Computed values

Formula & Space group & Method & Shear modulus [GPa] & Young's modulus [GPa] & Poisson ratio & Density [g/cm³] & Hydrostatic bulk modulus [GPa] & Universal anisotropy index \\
\hline
CaPt4Ge2 & P4_2/mnm & r²SCAN & 45.0 & 124 & 0.38 & 13.3 & 167 & 0.33 \\
NiRhIrPd & P4mm & r²SCAN & 123 & 316 & 0.28 & 14.2 & 243 & 0.36 \\
NbMo2B4 & Immm & r²SCAN & 215 & 526 & 0.22 & 7.92 & 315 & 0.14 \\
Y5PS5 & C2/m & r²SCAN & 50.7 & 125 & 0.24 & 4.11 & 79.1 & 0.78 \\